formula & case & theory & remark & Ea from the adsorbed state [eV] & ETS relative to the separated reactants [eV] & barrier for the reverse step, starting from an intermediate [eV] & Ea,overall (largest rise from any state to a later one, incl. desorption) [eV] \\
\hline
hydroxylated α-quartz SiO2(0001) with 9.7 geminal silanols per nm² & etch step (*O)2SiF(OH) + HF(g) + NH3(g) → (*O)SiF2(OH) + *OH + NH3(g) (HF breaking the Si-O back bond, with NH3 as the proton's relay), 1.44 nm² cell & r²SCAN+rVV10 & this method missed its lab check on barriers & 1.17 & -0.29 & 0.58 & 1.17 \\